First-principles data

Calculations on AlGa₄N₈ScY₂ (Amm2) with HSE06 yield an E_f of -0.98 eV atom⁻¹.
Calculations on ZrCrAlC (P-6m2) with PBEsol yield an E_f of -0.34 eV atom⁻¹.
Calculations on InLuO3 (Cmcm) with MACE-MPA-0 (machine-learned potential) yield an E_f of -2.69 eV atom⁻¹.
In the lab, O3SiZn (phase not stated) shows a formation enthalpy of -306.95 kcal/mol (298 K). Calculations on O₃SiZn (Pnma) with r2SCAN+D3(BJ) yield an E_f of -2.31 eV atom⁻¹.
Calculations on NbPd₃Zn₂ (P4/mmm) with PBEsol yield an E_f of -0.51 eV atom⁻¹.
Calculations on AgAlZr (Cmcm) with LDA (remark: doubtful: it includes the strain energy of another functional's geometry) yield an E_f of -0.31 eV atom⁻¹.
Calculations on IrTaZn₂ (F-43m) with PBEsol yield an E_f of -0.26 eV atom⁻¹.
Calculations on PtTa₄ (I4/m) with PET-OMAD-S (machine-learned potential) yield an E_f of -0.26 eV atom⁻¹.
With HSE06, we obtain for AgMgRbTe₂ (I-4m2) an E_f of -0.91 eV atom⁻¹.
With PET-OMat-S+D3(BJ) (machine-learned potential), we obtain for Al₅As₂N₃ (C2) an E_f of -0.85 eV atom⁻¹.
With PBEsol, we obtain for BeO₆V₂ (C2) an E_f of -2.41 eV atom⁻¹.
Calculations on MgNi₄P₂ (R-3m) with SevenNet-0 (machine-learned potential) yield an E_f of -0.53 eV atom⁻¹.
With PBEsol, we obtain for Sn2Ge2Si9C (Cm) an E_f of 0.17 eV atom⁻¹.
With PET-OMat-S (machine-learned potential), we obtain for Cd₃Ga (Cmcm) an E_f of 0.04 eV atom⁻¹.
With LDA, we obtain for Cu₄Pd₄Pt (I4/mmm) (remark: doubtful: it includes the strain energy of another functional's geometry) an E_f of -0.04 eV atom⁻¹.
With LDA, we obtain for Mo2CoNiSi2 (R3m) (remark: doubtful: it includes the strain energy of another functional's geometry) an E_f of -0.09 eV atom⁻¹.
With PBEsol, we obtain for Zr4Ru (R-3m) an E_f of -0.24 eV atom⁻¹.
With r2SCAN, we obtain for SnC4Si7 (Cm) (remark: doubtful: it includes the strain energy of another functional's geometry) an E_f of 0.37 eV atom⁻¹.
Calculations on Ag₂BeSnTe₄ (I-4) with PET-OMat-S (machine-learned potential) yield an E_f of -0.21 eV atom⁻¹.
With LDA, we obtain for Ga₃LaRh (I4mm) (remark: doubtful: it includes the strain energy of another functional's geometry) an E_f of -0.71 eV atom⁻¹.
Calculations on B2PSb (R3m) with r2SCAN yield an E_f of 0.09 eV atom⁻¹.
With r2SCAN+SOC, we obtain for Ag₂PdY₃ (P-3m1) (remark: doubtful: it includes the strain energy of another functional's geometry) an E_f of -0.52 eV atom⁻¹.
Calculations on C₃Cr₂Nb₂Si (P3m1) with mBEEF (remark: doubtful: it includes the strain energy of another functional's geometry) yield an E_f of -0.18 eV atom⁻¹.
Measurements on O3Y2 (Ia-3) find a formation enthalpy of -1905 kJ/mol (C-type). With optPBE-vdW, we obtain for cubic O₃Y₂ (Ia-3) (remark: doubtful: it includes the strain energy of another functional's geometry) an E_f of -3.85 eV atom⁻¹.
With BEEF-vdW, we obtain for Fr3RbCuAg3 (Fmmm) (remark: doubtful: it includes the strain energy of another functional's geometry) an E_f of 0.08 eV atom⁻¹.
Calculations on CsRbBr2F12 (R-3m) with vdW-DF (remark: doubtful: it includes the strain energy of another functional's geometry) yield an E_f of -1.60 eV atom⁻¹.
Calculations on Ni₂SSe₂Sn (C2/m) with HSE06 (remark: doubtful: it relaxed to a cell whose proportions differ from the given one's by over 8%) yield an E_f of -0.39 eV atom⁻¹.
Calculations on AgInMgS₃ (Cm) with SCAN (remark: doubtful: it includes the strain energy of another functional's geometry) yield an E_f of -0.91 eV atom⁻¹.
With PBEsol, we obtain for Al₂As₂Ga₅N₅ (Cm) an E_f of -0.48 eV atom⁻¹.
Calculations on Cd₄CsO₂Rb₃Se₄ (P1) with PBEsol yield an E_f of -1.01 eV atom⁻¹.
Calculations on Sr2CaV2O8 (Cm) with LDA (remark: doubtful: it includes the strain energy of another functional's geometry) yield an E_f of -3.27 eV atom⁻¹.
With HSE06, we obtain for PtPd3Bi8 (R-3) (remark: doubtful: it includes the strain energy of another functional's geometry) an E_f of -0.30 eV atom⁻¹.